Calculated properties

Boltzmann equation in PET-OMat, on a structure that the potential relaxed and DFT didn't predicts that triclinic FeVO4 (P-1) (temperature: 300) (remark: without scattering by spins) has an average lattice thermal conductivity at 300 K from the Boltzmann transport equation with a machine-learned potential of 3.76 W/mK, a κ_ph at 300 K along the most thermally conductive direction, from the BTE using a machine learning potential (MLP) of 4.48 W/mK, a lowest principal lattice thermal conductivity (LTC) at 300 K from a phonon BTE calculation with a machine learning potential (MLP) of 3.21 W/mK, a lattice thermal conductivity anisotropy ratio κ_max/κ_min at 300 K (BTE, machine-learned potential) of 1.40, a mean phonon thermal conductivity κ_ph at 300 K for isotopically pure material (Boltzmann transport, machine-learned force field) of 3.76 W/mK and an a-axis lattice thermal conductivity at 300 K (BTE, machine-learned potential) of 4.32 W/mK. perturbation theory (r²SCAN) gives CoPaPb (F-43m, #216) (temperature: 900, bands: hse06, carriers: holes, doping: 19) an ε_inf specified in the AMSET settings of 29.9. AMSET (on r²SCAN's bands) gives H4MgNa2 (I4/mmm, #139) (wavelength: 248, thickness: 2000, diameter: 50, bias: 3, gap: HSE06, bands: semilocal) a photodiode electron mobility μ_n of 37.6 cm² V⁻¹ s⁻¹ and a mobility μ_p of holes in the photodiode material of 16.7 cm² V⁻¹ s⁻¹. DFT-r2SCAN predicts that ilmenite-type NaNbO3 (R-3) has a high-frequency dielectric constant ε_∞ (r2SCAN) of 3.75. Boltzmann equation in PET-MAD, on a structure that the potential relaxed and DFT didn't gives Ba4HfO12W2 (R-3m, #166) (temperature: 300) an average lattice thermal conductivity at 300 K from the Boltzmann transport equation with a machine-learned potential of 3.45 W/mK, a κ_ph at 300 K along the most thermally conductive direction, from the BTE using a machine learning potential (MLP) of 3.94 W/mK, a lowest principal lattice thermal conductivity (LTC) at 300 K from a phonon BTE calculation with a machine learning potential (MLP) of 2.46 W/mK, a lattice thermal conductivity anisotropy ratio κ_max/κ_min at 300 K (BTE, machine-learned potential) of 1.60, a mean phonon thermal conductivity κ_ph at 300 K for isotopically pure material (Boltzmann transport, machine-learned force field) of 3.46 W/mK and an average fractional linewidth Γ/ω at T = 300 K from the phonon BTE with an ML potential of 2.00 %. Boltzmann equation in PET-OMat, on a structure that the potential relaxed and DFT didn't predicts that antifluorite Li2O (temperature: 300, grain: 20) has an average lattice thermal conductivity at 300 K from the Boltzmann transport equation with a machine-learned potential of 19.89 W/mK, a κ_ph at 300 K along the most thermally conductive direction, from the BTE using a machine learning potential (MLP) of 19.89 W/mK, a lowest principal lattice thermal conductivity (LTC) at 300 K from a phonon BTE calculation with a machine learning potential (MLP) of 19.89 W/mK, a lattice thermal conductivity anisotropy ratio κ_max/κ_min at 300 K (BTE, machine-learned potential) of 1.00, a mean phonon thermal conductivity κ_ph at 300 K for isotopically pure material (Boltzmann transport, machine-learned force field) of 20.57 W/mK and an average fractional linewidth Γ/ω at T = 300 K from the phonon BTE with an ML potential of 2.20 %. DFT-r2SCAN predicts that Ge13Os4Re4 (11-2) (C2/c, #15) has a specific surface energy of 1.7 J m⁻². DFT-r2SCAN gives Mg2O6OsTc (R3, #146) a largest atomic magnetic moment of 1.63 μB, a magnetic polarization J of 0.11 T and a spin polarization ratio at the Fermi energy (absolute value) of 100 %.